Calculations on Ge diffusion along the Σ11 (113)[11̄0] symmetric tilt grain boundary in fcc Ir with RPBE (remark: the same calculation in r2SCAN missed its lab check) yield a vacancy-mediated migration barrier of substitutional Ge on Ir sites along [11̄0], as an Ge–vacancy pair of 1.46 eV and a vacancy-mediated migration barrier of substitutional Ge on Ir sites along [332̄], as an Ge–vacancy pair of 2.24 eV.